Simulation summary

triclinic C9H6FeO8 (P-1, No. 2) by r²SCAN+rVV10 -> formation energy from the elements -0.55 eV atom⁻¹
orthorhombic Ba2FeInO5 (Cmc2_1, No. 36) by r²SCAN+U -> formation energy from the elements -2.33 eV atom⁻¹
CdScNpO6 (P-31c) by DFT (r2SCAN) -> formation energy from the elements -2.65 eV atom⁻¹
tetragonal HfPd4Au3 (I4/mmm, No. 139) by DFT (r2SCAN) -> formation energy from the elements -0.48 eV atom⁻¹
orthorhombic W2RuIr5 (Amm2, No. 38) by DFT (r2SCAN) -> formation energy from the elements -0.37 eV atom⁻¹
orthorhombic ZnNiVO4 (Imma, No. 74) by r²SCAN+U -> formation energy from the elements -1.93 eV atom⁻¹
orthorhombic YMnInS3 (Cmcm, No. 63) by DFT (r2SCAN) -> formation energy from the elements -1.40 eV atom⁻¹
tetragonal Y4MgGa3 (P4/mmm, No. 123) by DFT (r2SCAN) -> formation energy from the elements -0.52 eV atom⁻¹
trigonal Pd2Ag3Au (P-3m1, No. 164) by DFT (r2SCAN) -> formation energy from the elements -0.09 eV atom⁻¹
monoclinic SrYAuSe3 (P2_1/m, No. 11) by r²SCAN+rVV10 -> formation energy from the elements -1.70 eV atom⁻¹
monoclinic Ag4MgF7 (C2/m, No. 12) by DFT (r2SCAN) -> formation energy from the elements -1.83 eV atom⁻¹
trigonal K3MnRe2O9 (P-3m1, No. 164) by r²SCAN+U -> formation energy from the elements -2.05 eV atom⁻¹